DFT results

## interstitial N in a stack of amorphous HfO2 between Ti3AlC(001) electrodes, in the electrode's outer plane at interface 1, 7.2×10¹³ per cm²
r2SCAN meta-GGA results
remark: one site in one model
length of the N atom's shortest bond, to Ti: 2.01 Å
Bader charge of the N atom: -2.14 e